Computed values

formula, case, functional, remark, result
Sn_Ga with added H near the a-HfO₂/a-InGaZnO₄ interface, "depth in a-InGaZnO₄ = 2.9 Å, relative to interface 1", hybrid DFT (HSE06), one site in one model; shallow levels aren't counted, stable charge across the gap of amorphous InGaZnO4 2 e
bare Ru(0001) surface, "reaction Ru(tmm)(CO)3 → C7H5O3Ru* + H* (by C-H scission; Ru(tmm)(CO)3 = tricarbonyl(trimethylenemethane)ruthenium) at a full inhibitor layer of trimethoxy(propyl)silane (bound by Si(nPr)(OMe)3 → SiC6H15O3* + ½ H2; 1.9 per nm²), surface cell area 1.57 nm²", r2SCAN+rVV10, "not checked against measurements; the inhibitors move aside, over an unknown barrier", reaction energy (from the separated reactants to the adsorbed products) -0.56 eV
interstitial Sb in a-SiN:H with 20 at.% H, "+2 charge state, Fermi level at the middle of the gap, averaged over supercells using the most stable site in each", DD-PBE0 on r2SCAN geometries, not checked against measurements; the glass is a bond-switching model; the guest binds to a flaw of the glass in some cells, solution energy (against a free Sb atom) 1.15 eV
am-InGaZnO₄, "O atom (bonded to 1 In, 1 Ga and 1 Zn; 2.79 Å from the defect) at interstitial H (charge -1; as a hydroxyl; nearest metals Ga at 2.5 Å, Ga at 2.5 Å, Zn at 2.6 Å, Zn at 3.0 Å and In at 3.3 Å)", LAK on r2SCAN geometries, "such values missed their lab check; a learned potential made the glass; it may ionize in a larger cell; metals trap two of the electrons, and in HSE06 such forms are almost never as stable as charge +1; includes a lasting rearrangement of the glass", quadrupole coupling C_Q of ¹⁷O 4.28 MHz